tetragonal LaBaO (space group P4/nmm) by DFT-r2SCAN -> shear modulus 13 GPa, Young modulus 33 GPa
tetragonal Cd3Rh4Sc (space group I4/mmm) by DFT-r2SCAN -> shear modulus 56 GPa, Young modulus 149 GPa
hexagonal Y3GeN2 (space group P63/mmc) by DFT (LDA) -> shear modulus 85 GPa, Young modulus 210 GPa
rhombohedral Zr2CBi2 (space group R-3m) by r2SCAN+rVV10 -> shear modulus 24 GPa, Young modulus 63 GPa
CsCl-type AgLi (space group Pm-3m) by DFT-r2SCAN -> shear modulus 13 GPa, Young modulus 36 GPa
monoclinic HgS2O7 (space group P21/c) by DFT-r2SCAN -> shear modulus 9 GPa, Young modulus 24 GPa
monoclinic CdCu2SiTeSe3 (space group Cm) by DFT-r2SCAN -> shear modulus 25 GPa, Young modulus 67 GPa
orthorhombic Al5O9B (space group Cmc21) by DFT-r2SCAN -> shear modulus 84 GPa, Young modulus 218 GPa [expt.: shear modulus = 85 GPa (ceramic, 99% dense), Young's modulus = 214 GPa (ceramic, 99% dense)]
rhombohedral AlIr3ScY (space group R3m) by DFT-r2SCAN -> shear modulus 71 GPa, Young modulus 187 GPa
cubic InCoHf2 (space group Fm-3m) by r2SCAN+rVV10 -> shear modulus 49 GPa, Young modulus 131 GPa
tetragonal CuRh4Sc3 (space group P4/mmm) by DFT-r2SCAN -> shear modulus 60 GPa, Young modulus 161 GPa
Ca10AlTi8TaSi10O50 (space group P-1) by r2SCAN+U -> shear modulus 75 GPa, Young modulus 189 GPa
orthorhombic Al5Pd6 (space group Immm) by DFT-r2SCAN -> shear modulus 42 GPa, Young modulus 116 GPa
InAl7Si16O40(O2)4 (space group P1) by r2SCAN+rVV10 -> shear modulus 37 GPa, Young modulus 93 GPa
monoclinic Nb8LuGd7O32 (space group C2) by DFT-r2SCAN -> shear modulus 60 GPa, Young modulus 158 GPa
tetragonal SnCd2SiP4 (space group I-4) by DFT-r2SCAN -> shear modulus 36 GPa, Young modulus 93 GPa